Calculated properties

Q: What does r2SCAN+rVV10 on r2SCAN geometries give for the recoil ejection of Br from the surface of reconstructed bare m-HfO₂ (001), with O swapped for 2 Br at 2.8 nm⁻² (momentum imparted along the outward normal to the topmost atom, Br, held to the surface by 1 Br-Hf bond, 1.06 nm² surface cell at 0 K) (remark: not checked against measurements)?
A: The frozen-geometry removal energy E_rem of neutral Br is 5.13 eV.